{"compound": "interstitial O in amorphous In-Ga oxide (In:Ga = 2:1)", "system": "at a site where it rests at charge 0 as a peroxide ion, with O bonded to In at 2.10 Å, In at 2.12 Å, and O bonded to In at 2.27 Å, In at 2.33 Å, Fermi level at the conduction band minimum, against ½O2", "method": "r2SCAN meta-GGA", "remark": "a learned potential made the glass; not checked against measurements, and a related check on crystals missed; one site in one model", "formation energy (charge 0) [eV]": 1.04, "formation energy (charge -2) [eV]": -0.23}
{"compound": "AlH(CH3)2I adsorbate on Al-terminated γ-TiAl (110)", "method": "RPBE//rev-vdW-DF2", "remark": "the same calculation in rev-vdW-DF2 missed its lab check; an adsorbate has partly split; some starts fell apart, so it may be short-lived", "formation energy (against Al(s), CH4(g), HI(g) and H2(g)) [eV]": 0.12}
{"compound": "Al/Co-terminated CoAl(110) with adsorbed CHCCHCC", "method": "RPBE//rev-vdW-DF2", "remark": "the same calculation in rev-vdW-DF2 missed its lab check", "formation energy (against CH4(g) and H2(g)) [eV]": 7.58}
{"compound": "substitutional nitrogen impurity (N_O) in low-density (5.24 g cm⁻³) amorphous InGaZnO4", "system": "site: O, original coordination: 2 Ga (1.84, 1.84 Å) + 1 Zn (2.04 Å), Fermi level: CBM, reference states: ½N2 and ½O2", "method": "r2SCAN meta-GGA", "remark": "a learned potential made the glass; not checked against measurements, and a related check on crystals missed; one site in one model", "formation energy (charge +1) [eV]": 5.22, "formation energy (charge -1) [eV]": 4.12}
{"compound": "Al/Ni-terminated NiAl(110) with adsorbed CH3CH2CH2CH", "method": "r2SCAN+rVV10//rev-vdW-DF2", "remark": "the same calculation in rev-vdW-DF2 missed its lab check", "formation energy (against CH4(g) and H2(g)) [eV]": 3.49}
{"compound": "O vacancy near the Al2O3/4H-SiC(0001) interface", "system": "0.8 Å into the amorphous Al2O3 from interface 1, the Si face, (0001), of 4H-SiC against Al2O3, at a site bonded to 1 Al + 1 Si, Fermi level at the VBM of 4H-SiC, against O2 molecules", "method": "HISS", "remark": "one site in one model; a lower structure may be missing; not checked against measurements", "formation energy (charge +2) [eV]": 2.83}
{"compound": "oxygen vacancy in amorphous In–Ga–Zn–O (In:Ga:Zn = 5:1:3)", "system": "mean across sites, EF at CBM, reservoir ½O2", "method": "r2SCAN meta-GGA", "remark": "a learned potential made the glass; not checked against measurements", "formation energy (charge +2) [eV]": 2.39}
{"compound": "CHC adsorbed on Si-terminated Mo5Si3(110)", "method": "r2SCAN+rVV10//rev-vdW-DF2", "remark": "the same calculation in rev-vdW-DF2 missed its lab check", "formation energy (against CH4(g) and H2(g)) [eV]": 3.09}
{"compound": "substitutional nitrogen impurity (N_O) in amorphous In-Ga-Zn-O of composition In:Ga:Zn = 10:1:1", "system": "threefold O site in the pristine host with Ga at 1.84 Å and In at 2.04 and 2.14 Å, EF = EC, ½N2 and ½O2 as references", "method": "DD-PBE0", "remark": "a learned potential made the glass; not checked against measurements, and a related check on crystals missed; a single hole may be bound too weakly; one site in one model", "formation energy (charge 0) [eV]": 4.71}
{"compound": "CHNC(ads) on Mo(111)", "method": "r2SCAN+rVV10//rev-vdW-DF2", "remark": "the same calculation in rev-vdW-DF2 missed its lab check", "formation energy (against CH4(g), NH3(g) and H2(g)) [eV]": 2.48}
{"compound": "SiI3 on Si-terminated tetragonal MoSi2(112) with 7.3 preadsorbed Si atoms/nm²", "system": "simulation cell of 1.24 nm² in the surface plane", "method": "r2SCAN+rVV10//rev-vdW-DF2", "remark": "the same calculation in rev-vdW-DF2 missed its lab check on clean surfaces; the surface itself rearranges; the layer rearranges into a lower form than its reference; the search may have missed a lower arrangement of the layer", "formation energy (against HI(g), SiH4(g) and H2(g)) [eV]": -3.56, "change in adsorption energy from the clean surface (positive if weaker) [eV]": 0.15}
{"compound": "SiI adsorbed on Cu(111)", "method": "rev-vdW-DF2", "remark": "this method missed its lab check", "formation energy (against SiH4(g), HI(g) and H2(g)) [eV]": -1.11}